Task: estimate the hybrid DFT (HSE06) result for a substitutional bismuth impurity at the magnesium site in chalcopyrite magnesium germanium phosphide (1 in 10).
Answer: calculated largest eigenvalue gap in the neighborhood of the Fermi level 0.624 eV, calculated highest occupied to lowest unoccupied eigenvalue gap 0.216 eV, cell spin magnetic moment 1 μB and maximum local spin moment 0.199 μB
As measured, undoped MgGeP2 (sphalerite, F-43m) has a band gap of 2.0 eV.